| formula | space group | case | method | E_strained − E_unstrained [meV/atom] | mean biaxial stress (tension positive) [GPa] |
|---|---|---|---|---|---|
| HfWTe8 | P422 | -2.25% biaxial strain in the (001) plane | MACE-MPA-0 (machine-learned potential) | 9.917 | -2.474 |